First-principles data

formula	case	method	remark	result
amorphous InZnO_x (In/Zn = 1/5)	Zn atom (bonded to 3 O; 3.02 Å from the defect) at an O vacancy with one H 3.5 Å away (charge -1; as H on metal; the missing O was bonded to 1 In and 3 Zn; the metals nearest to the vacant site are In at 1.6 Å, Zn at 1.9 Å, Zn at 2.6 Å, Zn at 2.6 Å and Zn at 3.0 Å)	HSE06 on r2SCAN geometries	such values missed their lab check; a learned potential made the glass; metals trap two of the electrons, and in HSE06 such forms are almost never as stable as charge +1; includes a lasting rearrangement of the glass	⁶⁷Zn quadrupole coupling constant (C_Q) 53.2 MHz
amorphous InZnO_x (In/Zn = 1/2)	Zn atom (bonded to 4 O; 2.50 Å from the defect) at interstitial H (charge +1; as a hydroxyl; nearest metals Zn at 2.3 Å, Zn at 2.5 Å, In at 2.7 Å, In at 2.7 Å and In at 2.7 Å)	HSE06 on r2SCAN geometries	such values missed their lab check; a learned potential made the glass	⁶⁷Zn quadrupole coupling constant (C_Q) -11.1 MHz
amorphous Ga-Zn oxide (Ga:Zn = 1:5)	Zn atom (with a share of the trapped electrons; neighbours O at 1.96 and 2.00 Å; H at 2.09 Å; nearest metal Zn at 2.46 Å; 1.55 Å from the defect) at an O vacancy holding one H (charge -1; as H on metal; the missing O was bonded to 4 Zn; nearest metals Zn at 1.6 Å, Zn at 1.8 Å, Zn at 2.1 Å, Zn at 2.3 Å and Zn at 3.1 Å)	LAK on r2SCAN geometries	such values missed their lab check; a learned potential made the glass; it may ionize in a larger cell; metals trap two of the electrons, and in HSE06 such forms are almost never as stable as charge +1	⁶⁷Zn quadrupole coupling constant (C_Q) 27.8 MHz; EFG asymmetry parameter η 0.51
amorphous indium gallium zinc oxide with an atomic ratio of In:Ga:Zn = 5:1:6	Zn atom (bonded to 4 O; 3.81 Å from the defect) at interstitial H (charge -1; as a hydroxyl; nearest metals Zn at 2.3 Å, Zn at 2.6 Å, In at 2.7 Å, In at 2.9 Å and In at 2.9 Å)	DFT-r2SCAN	such values missed their lab check; a learned potential made the glass; it may ionize in a larger cell; metals trap two of the electrons, and in HSE06 such forms are almost never as stable as charge +1; includes a lasting rearrangement of the glass	⁶⁷Zn quadrupole coupling constant (C_Q) 16.6 MHz; EFG asymmetry parameter η 0.69
amorphous InZnO_x (In/Zn = 1/3)	Zn atom (bonded to 4 O at 1.88 to 2.02 Å), defect-free, quenched sample 5	LAK on r2SCAN geometries	such values missed their lab check; a learned potential made the glass	⁶⁷Zn quadrupole coupling constant (C_Q) 24.5 MHz
amorphous GaZnO_x (Ga/Zn = 1/1)	Zn atom (bonded to 4 O; 3.80 Å from the defect) at an O vacancy holding two H (charge +2; as one H on metal and a hydroxyl; the missing O was bonded to 2 Ga and 1 Zn; nearest metals Zn at 1.7 Å, Ga at 1.8 Å, Ga at 3.0 Å, Ga at 3.1 Å and Ga at 3.6 Å)	HSE06 on r2SCAN geometries	such values missed their lab check; a learned potential made the glass; includes a lasting rearrangement of the glass	⁶⁷Zn quadrupole coupling constant (C_Q) 15.3 MHz
amorphous indium gallium zinc oxide with an atomic ratio of In:Ga:Zn = 2:1:1	Zn atom (bonded to 5 O; 2.67 Å from the defect) at an O vacancy holding one H (charge -1; as H on metal; the missing O was bonded to 2 In and 1 Ga; nearest metals In at 2.0 Å, In at 2.1 Å, Ga at 2.1 Å, Zn at 2.7 Å and Zn at 3.2 Å)	LAK on r2SCAN geometries	such values missed their lab check; a learned potential made the glass; it may ionize in a larger cell; metals trap two of the electrons, and in HSE06 such forms are almost never as stable as charge +1	⁶⁷Zn quadrupole coupling constant (C_Q) -3.5 MHz
amorphous GaZnO_x (Ga/Zn = 1/2)	Zn atom (bonded to 4 O; 3.31 Å from the defect) at an O vacancy holding two H (charge 0; as two H on metals; the missing O was bonded to 1 Ga and 3 Zn; nearest metals Ga at 1.7 Å, Zn at 2.2 Å, Zn at 2.4 Å, Zn at 2.5 Å and Zn at 3.3 Å)	LAK on r2SCAN geometries	such values missed their lab check; a learned potential made the glass; includes a lasting rearrangement of the glass	⁶⁷Zn quadrupole coupling constant (C_Q) -13.4 MHz
amorphous InZnO_x (In/Zn = 2/1)	Zn atom (bonded to 4 O; 3.56 Å from the defect) at an O vacancy (charge 0; the missing O was bonded to 2 In and 1 Zn; nearest metals In at 1.5 Å, In at 1.9 Å, Zn at 2.1 Å, Zn at 3.6 Å and In at 3.6 Å)	LAK on r2SCAN geometries	such values missed their lab check; a learned potential made the glass; includes a lasting rearrangement of the glass	⁶⁷Zn quadrupole coupling constant (C_Q) 29.5 MHz
amorphous indium gallium zinc oxide with an atomic ratio of In:Ga:Zn = 1:3:6	Zn atom (bonded to 4 O; 2.74 Å from the defect) at interstitial H (charge -1; as H on metal; nearest metals Zn at 1.6 Å, Zn at 1.9 Å, Zn at 2.7 Å, Ga at 2.9 Å and Zn at 3.3 Å)	HSE06 on r2SCAN geometries	such values missed their lab check; a learned potential made the glass; usually not the lowest form at this charge; includes a lasting rearrangement of the glass	⁶⁷Zn quadrupole coupling constant (C_Q) 19.3 MHz
amorphous indium gallium zinc oxide with an atomic ratio of In:Ga:Zn = 1:1:4	Zn atom (bonded to 3 O and 1 H; to 4 O without the defect; 1.80 Å from the defect) at an O vacancy holding two H (charge +2; as one H on metal and a hydroxyl; the missing O was bonded to 1 In, 1 Ga and 2 Zn; nearest metals Ga at 1.9 Å, Zn at 2.0 Å, In at 2.6 Å, Ga at 3.3 Å and Zn at 3.5 Å)	HSE06 on r2SCAN geometries	such values missed their lab check; a learned potential made the glass; the structure isn't a minimum in HSE06	⁶⁷Zn quadrupole coupling constant (C_Q) -22.1 MHz
amorphous InZnO_x (In/Zn = 1/1)	Zn atom (bonded to 4 O; 3.38 Å from the defect) at an O vacancy holding one H (charge +1; as H on metal; the missing O was bonded to 3 In; nearest metals In at 1.9 Å, In at 2.3 Å, In at 2.6 Å, Zn at 3.3 Å and Zn at 3.3 Å)	HSE06 on r2SCAN geometries	such values missed their lab check; a learned potential made the glass; includes a lasting rearrangement of the glass	⁶⁷Zn quadrupole coupling constant (C_Q) 22.2 MHz
amorphous In-Ga-Zn oxide (In:Ga:Zn = 2:1:2)	Zn atom (bonded to 5 O at 1.98 to 2.25 Å), defect-free, quenched sample 6	r2SCAN with semicore states	such values missed their lab check; a learned potential made the glass	⁶⁷Zn quadrupole coupling constant (C_Q) 15.6 MHz
amorphous indium gallium zinc oxide with an atomic ratio of In:Ga:Zn = 3:2:1	Zn atom (bonded to 4 O; to 5 O without the defect; 2.45 Å from the defect) at an O vacancy holding one H (charge +1; as H on metal; the missing O was bonded to 1 Ga and 3 Zn; nearest metals Ga at 1.8 Å, Zn at 2.1 Å, Zn at 2.4 Å, Zn at 2.5 Å and In at 3.2 Å)	DFT-r2SCAN	such values missed their lab check; a learned potential made the glass	⁶⁷Zn quadrupole coupling constant (C_Q) 26.5 MHz; EFG asymmetry parameter η 0.50
amorphous GaZnO_x (Ga/Zn = 2/1)	Zn atom (bonded to 4 O; 3.88 Å from the defect) at an O vacancy (charge 0; the missing O was bonded to 3 Ga; nearest metals Ga at 1.6 Å, Ga at 1.7 Å, Zn at 3.4 Å, Zn at 3.4 Å and Ga at 3.5 Å)	LAK on r2SCAN geometries	such values missed their lab check; a learned potential made the glass; includes a lasting rearrangement of the glass	⁶⁷Zn quadrupole coupling constant (C_Q) 20.1 MHz
amorphous InZnO_x (In/Zn = 5/1)	Zn atom (bonded to 4 O; 3.07 Å from the defect) at interstitial H (charge -1; as H on metal; nearest metals Zn at 1.7 Å, In at 2.2 Å, In at 2.4 Å, Zn at 3.1 Å and In at 3.1 Å)	LAK on r2SCAN geometries	such values missed their lab check; a learned potential made the glass; usually not the lowest form at this charge; includes a lasting rearrangement of the glass	⁶⁷Zn quadrupole coupling constant (C_Q) 28.0 MHz
amorphous In-Ga-Zn oxide (In:Ga:Zn = 1:2:1)	Zn atom (bonded to 5 O; to 4 O without the defect; 3.97 Å from the defect) at an O vacancy with one H 2.4 Å away (charge -1; as H on metal; the missing O was bonded to 3 Ga; the metals nearest to the vacant site are Ga at 1.4 Å, Zn at 2.0 Å, Ga at 2.3 Å, Zn at 3.0 Å and Ga at 3.2 Å)	LAK on r2SCAN geometries	such values missed their lab check; a learned potential made the glass; metals trap two of the electrons, and in HSE06 such forms are almost never as stable as charge +1; the sign means little, as η is near 1	⁶⁷Zn quadrupole coupling constant (C_Q) 32.8 MHz
amorphous indium gallium zinc oxide with an atomic ratio of In:Ga:Zn = 1:4:1	Zn atom (neighbours O at 1.95, 1.97, 2.06 and 2.08 Å; nearest metal Ga at 3.05 Å; 3.1 Å from the defect) at an O vacancy (charge +2; the missing O was bonded to 1 In, 1 Ga and 1 Zn; nearest metals Ga at 2.0 Å, Zn at 2.3 Å, In at 2.8 Å, Ga at 3.1 Å and Zn at 3.1 Å)	LAK on r2SCAN geometries	such values missed their lab check; a learned potential made the glass; includes a lasting rearrangement of the glass	⁶⁷Zn quadrupole coupling constant (C_Q) 23.1 MHz; EFG asymmetry parameter η 0.72
amorphous indium gallium zinc oxide with an atomic ratio of In:Ga:Zn = 5:1:3	Zn atom (bonded to 3 O; to 4 O without the defect; 3.60 Å from the defect) at interstitial H (charge -1; as a hydroxyl; nearest metals In at 2.3 Å, Zn at 2.5 Å, In at 2.5 Å, In at 2.7 Å and Zn at 3.0 Å)	LAK on r2SCAN geometries	such values missed their lab check; a learned potential made the glass; metals trap two of the electrons, and in HSE06 such forms are almost never as stable as charge +1; includes a lasting rearrangement of the glass	⁶⁷Zn quadrupole coupling constant (C_Q) 19.6 MHz
amorphous indium gallium zinc oxide with an atomic ratio of In:Ga:Zn = 2:1:3	Zn atom (bonded to 4 O; 3.80 Å from the defect) at interstitial H (charge -1; as H on metal; nearest metals Zn at 1.6 Å, In at 1.9 Å, Zn at 2.4 Å, Zn at 2.5 Å and Ga at 2.9 Å)	DFT-r2SCAN	such values missed their lab check; a learned potential made the glass; usually not the lowest form at this charge	⁶⁷Zn quadrupole coupling constant (C_Q) -18.9 MHz; EFG asymmetry parameter η 0.58
amorphous In-Ga-Zn oxide (In:Ga:Zn = 1:1:2)	Zn atom (bonded to 4 O; to 3 O without the defect; 3.61 Å from the defect) at an O vacancy with one H 3.7 Å away (charge -1; as H on metal; the missing O was bonded to 2 Ga and 1 Zn; the metals nearest to the vacant site are Zn at 1.4 Å, In at 1.9 Å, Zn at 2.3 Å, Ga at 3.0 Å and Zn at 3.3 Å)	LAK on r2SCAN geometries	such values missed their lab check; a learned potential made the glass; metals trap two of the electrons, and in HSE06 such forms are almost never as stable as charge +1	⁶⁷Zn quadrupole coupling constant (C_Q) 28.9 MHz
amorphous GaZnO_x (Ga/Zn = 5/1)	Zn atom (bonded to 5 O; 3.86 Å from the defect) at an O vacancy holding one H (charge +1; as H on metal; the missing O was bonded to 3 Ga; nearest metals Ga at 1.7 Å, Ga at 2.7 Å, Ga at 2.8 Å, Ga at 3.1 Å and Ga at 3.4 Å)	DFT-r2SCAN	such values missed their lab check; a learned potential made the glass	⁶⁷Zn quadrupole coupling constant (C_Q) -11.0 MHz; EFG asymmetry parameter η 0.56